First-principles data

We ran PBEsol on CuZnHgBS<sub>4</sub> in I-4 (remark: doubtful: the cell and its end members may not have kept one structure) and found that its enthalpy of mixing ΔH<sub>mix</sub> from the I-4 end members CuHg<sub>2</sub>BS<sub>4</sub> and CuZn<sub>2</sub>BS<sub>4</sub> is -11.59 meV per atom.